DFT results

With HSE06, we obtain for B2 VRu (Pm-3m) (-3% biaxial strain in the (111) plane) a theoretical band gap of 0.00 eV. When unstrained VRu (CsCl type, Pm-3m) is measured, the band gap is 0 eV (a metal, no gap). With HISS, we obtain for ordered Ba₀.₂₅Sr₀.₇₅O (Pm3̄m, No. 221) (+1% biaxial strain in the (001) plane) a theoretical band gap of 4.49 eV. Calculations on In3GaP3As (R3m) with HSEsol yield a theoretical band gap of 0.89 eV. Calculations on indium monoselenide (Cm, No. 8) with DSH yield a theoretical band gap of 1.52 eV. When InSe (phase not stated) is measured, the band gap is 1.32 eV (0 K). With HSE06, we obtain for CaSr₂BN₃ (P4/mmm, No. 123) a theoretical band gap of 1.72 eV. With DD-RSH-CAM, we obtain for Cu₂Cs₂Cl₂IBr (Amm2, No. 38) (+1.5% uniaxial strain along [001]) a theoretical band gap of 5.22 eV. Calculations on Mg2InSbN4 (Pmn21) with HSE06 yield a theoretical band gap of 2.27 eV. With mTASK, we obtain for AlN (F-43m) a theoretical band gap of 4.88 eV. In experiments on AlN (F-43m), the band gap is 5.34 eV (zinc blende, indirect). With HSE06, we obtain for CaSrCs₂As₂ (P4̄m2, No. 115) a theoretical band gap of 1.88 eV. Calculations on ZrBaSiO₅ (C2/c, No. 15) with N12-SX yield a theoretical band gap of 6.02 eV. Calculations on ordered W₀.₅Mo₀.₅O₂ (Cmmm, No. 65) with TPSS yield a theoretical band gap of 0.00 eV. Calculations on In4Al2As3Sb3 (P3m1) (on the lattice of In4Al2P3Sb3) with HISS yield a theoretical band gap of 0.70 eV.